Simulation summary

[GGA-PBE] Ru2IrNi (P3m1): density ρ = 14.06 g/cm^3, nearest-neighbor distance averaged over all atoms = 2.597 Å, unit-cell parameter a = 2.710 Å, length of lattice vector c = 8.408 Å, average of the 12 shortest interatomic distances from the Ir site = 2.678 Å
[r²SCAN] cubic germanium monosulfide (Fm-3m): density ρ = 4.447 g/cm^3, nearest-neighbor distance averaged over all atoms = 2.694 Å, unit-cell parameter a = 5.387 Å, average of the 6 shortest interatomic distances from the S site = 2.694 Å; vs lab value: GeS (amorphous): density = 3.31 g/cm³ (freshly precipitated powder)